Computed values

## Sr3Ga3Ge2TaO14 (P321)
DFT (r2SCAN) results
vibrational free energy (50 K): 67 meV/atom
vibrational free energy (100 K): 65 meV/atom
vibrational free energy (200 K): 54 meV/atom
vibrational free energy (298 K): 36 meV/atom
vibrational free energy (600 K): -56 meV/atom
vibrational free energy (1000 K): -232 meV/atom

## Cs2LiInCl6 (#166)
r²SCAN+rVV10 results
vibrational free energy (50 K): 24 meV/atom
vibrational free energy (100 K): 18 meV/atom
vibrational free energy (200 K): -7 meV/atom
vibrational free energy (298 K): -44 meV/atom
vibrational free energy (600 K): -199 meV/atom
vibrational free energy (1000 K): -465 meV/atom

## CaMg5As4 (#164)
DFT (r2SCAN) results
vibrational free energy (50 K): 35 meV/atom
vibrational free energy (100 K): 32 meV/atom
vibrational free energy (200 K): 15 meV/atom
vibrational free energy (298 K): -12 meV/atom
vibrational free energy (600 K): -137 meV/atom
vibrational free energy (1000 K): -363 meV/atom

## BaAl2Se4 (#66)
r²SCAN+rVV10 results
vibrational free energy (50 K): 33 meV/atom
vibrational free energy (100 K): 28 meV/atom
vibrational free energy (200 K): 7 meV/atom
vibrational free energy (298 K): -25 meV/atom
vibrational free energy (600 K): -164 meV/atom
vibrational free energy (1000 K): -407 meV/atom

## KYbSiS4 (#4)
DFT (r2SCAN) results
vibrational free energy (50 K): 40 meV/atom
vibrational free energy (100 K): 36 meV/atom
vibrational free energy (200 K): 17 meV/atom
vibrational free energy (298 K): -11 meV/atom
vibrational free energy (600 K): -138 meV/atom
vibrational free energy (1000 K): -364 meV/atom

## K2Sn2Se5 (C2/c)
r²SCAN+rVV10 results
vibrational free energy (50 K): 22 meV/atom
vibrational free energy (100 K): 15 meV/atom
vibrational free energy (200 K): -12 meV/atom
vibrational free energy (298 K): -50 meV/atom
vibrational free energy (600 K): -212 meV/atom
vibrational free energy (1000 K): -485 meV/atom

## Mg2FeTaO6 (#146)
r²SCAN+U results
vibrational free energy (50 K): 71 meV/atom
vibrational free energy (100 K): 70 meV/atom
vibrational free energy (200 K): 63 meV/atom
vibrational free energy (298 K): 50 meV/atom
vibrational free energy (600 K): -27 meV/atom
vibrational free energy (1000 K): -184 meV/atom

## Ag2O(SO4) (#12)
DFT (r2SCAN) results
vibrational free energy (50 K): 74 meV/atom
vibrational free energy (100 K): 70 meV/atom
vibrational free energy (200 K): 56 meV/atom
vibrational free energy (298 K): 35 meV/atom
vibrational free energy (600 K): -65 meV/atom
vibrational free energy (1000 K): -251 meV/atom

## Lu2Co(SO4)2(TeO3)2 (P-1)
r²SCAN+U results
vibrational free energy (50 K): 79 meV/atom
vibrational free energy (100 K): 77 meV/atom
vibrational free energy (200 K): 66 meV/atom
vibrational free energy (298 K): 49 meV/atom
vibrational free energy (600 K): -39 meV/atom
vibrational free energy (1000 K): -208 meV/atom

## RbGdTe4 (P4/nbm)
r²SCAN+rVV10 results
vibrational free energy (50 K): 15 meV/atom
vibrational free energy (100 K): 7 meV/atom
vibrational free energy (200 K): -25 meV/atom
vibrational free energy (298 K): -69 meV/atom
vibrational free energy (600 K): -249 meV/atom
vibrational free energy (1000 K): -548 meV/atom

## La2ScTaO7 (#74)
DFT (r2SCAN) results
vibrational free energy (50 K): 59 meV/atom
vibrational free energy (100 K): 57 meV/atom
vibrational free energy (200 K): 46 meV/atom
vibrational free energy (298 K): 27 meV/atom
vibrational free energy (600 K): -69 meV/atom
vibrational free energy (1000 K): -252 meV/atom

## calcium monophosphide (#189)
DFT (r2SCAN) results
vibrational free energy (50 K): 39 meV/atom
vibrational free energy (100 K): 37 meV/atom
vibrational free energy (200 K): 23 meV/atom
vibrational free energy (298 K): 0.0 meV/atom
vibrational free energy (600 K): -115 meV/atom
vibrational free energy (1000 K): -326 meV/atom

## SrCaYBiO6 (#2)
DFT (r2SCAN) results
vibrational free energy (50 K): 54 meV/atom
vibrational free energy (100 K): 52 meV/atom
vibrational free energy (200 K): 41 meV/atom
vibrational free energy (298 K): 21 meV/atom
vibrational free energy (600 K): -79 meV/atom
vibrational free energy (1000 K): -269 meV/atom

## CaFe2O4-type monocalcium gallate
DFT (r2SCAN) results
vibrational free energy (50 K): 67 meV/atom
vibrational free energy (100 K): 66 meV/atom
vibrational free energy (200 K): 59 meV/atom
vibrational free energy (298 K): 45 meV/atom
vibrational free energy (600 K): -34 meV/atom
vibrational free energy (1000 K): -194 meV/atom

## SrPdIn (#62)
DFT (r2SCAN) results
vibrational free energy (50 K): 17 meV/atom
vibrational free energy (100 K): 10 meV/atom
vibrational free energy (200 K): -19 meV/atom
vibrational free energy (298 K): -60 meV/atom
vibrational free energy (600 K): -231 meV/atom
vibrational free energy (1000 K): -518 meV/atom

## ZnBeS2 (#8)
DFT (r2SCAN) results
vibrational free energy (50 K): 56 meV/atom
vibrational free energy (100 K): 54 meV/atom
vibrational free energy (200 K): 44 meV/atom
vibrational free energy (298 K): 25 meV/atom
vibrational free energy (600 K): -70 meV/atom
vibrational free energy (1000 K): -254 meV/atom

## Cs2TeI6 (Fm-3m)
r²SCAN+rVV10 results
vibrational free energy (50 K): 8 meV/atom
vibrational free energy (100 K): -5 meV/atom
vibrational free energy (200 K): -47 meV/atom
vibrational free energy (298 K): -102 meV/atom
vibrational free energy (600 K): -315 meV/atom
vibrational free energy (1000 K): -657 meV/atom

## Sr3GaRhO6 (#167)
DFT (r2SCAN) results
vibrational free energy (50 K): 55 meV/atom
vibrational free energy (100 K): 54 meV/atom
vibrational free energy (200 K): 43 meV/atom
vibrational free energy (298 K): 23 meV/atom
vibrational free energy (600 K): -74 meV/atom
vibrational free energy (1000 K): -260 meV/atom

## RbMo(SO4)2 (P-3)
r²SCAN+U results
vibrational free energy (50 K): 89 meV/atom
vibrational free energy (100 K): 86 meV/atom
vibrational free energy (200 K): 75 meV/atom
vibrational free energy (298 K): 58 meV/atom
vibrational free energy (600 K): -28 meV/atom
vibrational free energy (1000 K): -193 meV/atom

## SrV4O10 (P-1)
r²SCAN+U results
vibrational free energy (50 K): 74 meV/atom
vibrational free energy (100 K): 72 meV/atom
vibrational free energy (200 K): 64 meV/atom
vibrational free energy (298 K): 49 meV/atom
vibrational free energy (600 K): -32 meV/atom
vibrational free energy (1000 K): -194 meV/atom

## triclinic bismuth nickel oxide
r²SCAN+U results
vibrational free energy (50 K): 57 meV/atom
vibrational free energy (100 K): 55 meV/atom
vibrational free energy (200 K): 44 meV/atom
vibrational free energy (298 K): 25 meV/atom
vibrational free energy (600 K): -70 meV/atom
vibrational free energy (1000 K): -254 meV/atom

## VSb3(PO4)6 (#1)
r²SCAN+U results
vibrational free energy (50 K): 95 meV/atom
vibrational free energy (100 K): 94 meV/atom
vibrational free energy (200 K): 87 meV/atom
vibrational free energy (298 K): 74 meV/atom
vibrational free energy (600 K): 4 meV/atom
vibrational free energy (1000 K): -139 meV/atom

## CuMnTe4O10 (P42/nbc)
r²SCAN+U results
vibrational free energy (50 K): 62 meV/atom
vibrational free energy (100 K): 59 meV/atom
vibrational free energy (200 K): 47 meV/atom
vibrational free energy (298 K): 28 meV/atom
vibrational free energy (600 K): -69 meV/atom
vibrational free energy (1000 K): -254 meV/atom

## Cu2CdSiS4 (#31)
DFT (r2SCAN) results
vibrational free energy (50 K): 42 meV/atom
vibrational free energy (100 K): 38 meV/atom
vibrational free energy (200 K): 21 meV/atom
vibrational free energy (298 K): -6 meV/atom
vibrational free energy (600 K): -127 meV/atom
vibrational free energy (1000 K): -347 meV/atom

## LaFeSi (#129)
DFT (r2SCAN) results
vibrational free energy (50 K): 33 meV/atom
vibrational free energy (100 K): 29 meV/atom
vibrational free energy (200 K): 9 meV/atom
vibrational free energy (298 K): -20 meV/atom
vibrational free energy (600 K): -154 meV/atom
vibrational free energy (1000 K): -391 meV/atom

## NaVF4 (#14)
r²SCAN+U results
vibrational free energy (50 K): 52 meV/atom
vibrational free energy (100 K): 50 meV/atom
vibrational free energy (200 K): 38 meV/atom
vibrational free energy (298 K): 18 meV/atom
vibrational free energy (600 K): -84 meV/atom
vibrational free energy (1000 K): -276 meV/atom

## cubic VFeSb
DFT (r2SCAN) results
vibrational free energy (50 K): 36 meV/atom
vibrational free energy (100 K): 33 meV/atom
vibrational free energy (200 K): 18 meV/atom
vibrational free energy (298 K): -8 meV/atom
vibrational free energy (600 K): -129 meV/atom
vibrational free energy (1000 K): -349 meV/atom

## Li3LaY2Se6 (#12)
DFT (r2SCAN) results
vibrational free energy (50 K): 25 meV/atom
vibrational free energy (100 K): 21 meV/atom
vibrational free energy (200 K): -2 meV/atom
vibrational free energy (298 K): -35 meV/atom
vibrational free energy (600 K): -182 meV/atom
vibrational free energy (1000 K): -436 meV/atom

## Mn2NbO3(PO4) (#8)
r²SCAN+U results
vibrational free energy (50 K): 77 meV/atom
vibrational free energy (100 K): 75 meV/atom
vibrational free energy (200 K): 65 meV/atom
vibrational free energy (298 K): 49 meV/atom
vibrational free energy (600 K): -36 meV/atom
vibrational free energy (1000 K): -202 meV/atom

## GdBiO4 (#15)
DFT (r2SCAN) results
vibrational free energy (50 K): 58 meV/atom
vibrational free energy (100 K): 56 meV/atom
vibrational free energy (200 K): 44 meV/atom
vibrational free energy (298 K): 25 meV/atom
vibrational free energy (600 K): -72 meV/atom
vibrational free energy (1000 K): -257 meV/atom

## Mg4CdTe5 (#156)
r²SCAN+rVV10 results
vibrational free energy (50 K): 26 meV/atom
vibrational free energy (100 K): 19 meV/atom
vibrational free energy (200 K): -6 meV/atom
vibrational free energy (298 K): -43 meV/atom
vibrational free energy (600 K): -198 meV/atom
vibrational free energy (1000 K): -463 meV/atom

## La2PdO4 (#130)
DFT (r2SCAN) results
vibrational free energy (50 K): 51 meV/atom
vibrational free energy (100 K): 49 meV/atom
vibrational free energy (200 K): 36 meV/atom
vibrational free energy (298 K): 15 meV/atom
vibrational free energy (600 K): -90 meV/atom
vibrational free energy (1000 K): -286 meV/atom